Formula	Space group	System	Functional	Volume [Å³ per atom]
Sc2Ge2Te5	P-3m1	-1% biaxial strain in the (0001) plane	rev-vdW-DF2	28.2
ordered MoS0.25Se0.25Te1.5	#156	-1.6% (0001) biaxial strain	r²SCAN+rVV10	23.4